{"formula": "C₁₈H₁₆N₂O₄", "sg": "#2", "xc": "r2SCAN+rVV10", "energy separation ΔE to the next valence band [eV]": 0.03}
{"formula": "C₆H₈N₂O₆", "sg": "#2", "xc": "HSE06", "calculated smallest valence-to-conduction band separation at the same k-point [eV]": 4.27, "calculated E_g^SOC [eV]": 4.22}
{"formula": "AgNaCO₃", "sg": "#15", "xc": "r2SCAN shifted to the HSE06 gap", "refractive index extrapolated to infinite wavelength": 1.85, "ion-clamped dielectric constant": 3.44, "real part of the complex refractive index at 589 nm": 1.91, "long-wavelength birefringence": 0.070, "birefringence Δn at 589 nm": 0.065, "ν_d": 21}
{"formula": "TiPt6Zn5", "sg": "C2/m", "xc": "r2SCAN", "remark": "metallic, and in good metals electrons carry most of the heat", "B/G ratio": 2.66, "longitudinal speed of sound [km/s]": 4.50, "v_t [km/s]": 2.25, "mean sound speed [km/s]": 2.53, "T_D [K]": 309, "minimum lattice contribution to the thermal conductivity [W m⁻¹ K⁻¹]": 0.85}
{"formula": "Tl3Cr2NpSe6", "sg": "C2/m", "xc": "r2SCAN+rVV10", "avg. Bader charge (Tl) [e]": 0.53, "avg. Bader charge (Cr) [e]": 1.24, "avg. Bader charge (Np) [e]": 1.79, "avg. Bader charge (Se) [e]": -0.98}
{"formula": "strontium platinum phosphide (SrPtP)", "sg": "#187", "xc": "r2SCAN", "orbital-resolved DOS at E_F for Sr 4d (eV⁻¹ per Sr atom)": 0.20, "orbital-resolved DOS at E_F for Pt 5d (eV⁻¹ per Pt atom)": 0.38, "orbital-resolved DOS at E_F for P 3p (eV⁻¹ per P atom)": 0.46}
{"formula": "intermetallic Ti₂In₅", "sg": "#127", "xc": "r2SCAN", "ΔE_f [eV/atom]": -0.25}
{"formula": "intermetallic Y₂AuSn", "sg": "#11", "xc": "r2SCAN", "shortest Au–Sn distance [angstrom]": 2.96, "shortest Y–Au distance [angstrom]": 3.02}
{"formula": "Sc3O2S2", "sg": "C2/m", "xc": "r2SCAN", "ρλ product along the least favorable axis [×10⁻¹⁶ Ω m²]": 56.3}
{"formula": "intermetallic NiPtCu", "sg": "#129", "xc": "r2SCAN", "reflectance at 450 nm [%]": 61, "reflectance at 550 nm [%]": 66, "reflectance at 633 nm [%]": 69, "reflectance at 650 nm [%]": 69}
{"formula": "intermetallic Hf₄PtGa", "sg": "#124", "xc": "r2SCAN", "avg. Bader charge (Hf) [e]": 0.90, "avg. Bader charge (Pt) [e]": -2.00, "avg. Bader charge (Ga) [e]": -1.60}
{"formula": "NdNi2Si2", "sg": "I4/mmm", "xc": "r2SCAN", "optical dielectric constant (real part, 633 nm)": -0.46, "imaginary dielectric function ε_2(633 nm)": 9.3}
{"formula": "Ba₄Sb₂SiS₁₁", "sg": "#36", "xc": "r2SCAN+rVV10", "average volume per atom [Å³ per atom]": 26.1}
{"formula": "intermetallic Sr₃In₄", "sg": "#71", "xc": "r2SCAN", "electronic DOS at the Fermi energy [per eV per atom]": 0.42}
{"formula": "SrLaMg6", "sg": "Amm2", "xc": "r2SCAN", "interband part of Im ε(ω) at a photon energy of 0.5 eV": 99, "interband part of Im ε(ω) at a photon energy of 0.75 eV": 50, "interband part of Im ε(ω) at a photon energy of 1 eV": 35, "interband part of Im ε(ω) at a photon energy of 1.25 eV": 28, "interband part of Im ε(ω) at a photon energy of 1.5 eV": 21, "interband part of Im ε(ω) at a photon energy of 2 eV": 13}
{"formula": "thallium gallium molybdenum oxide (TlGaMo₂O₈)", "sg": "#164", "xc": "r2SCAN", "electron effective mass in the ab plane [m₀]": 2.5, "effective electron mass in the c direction [m₀]": 7.8}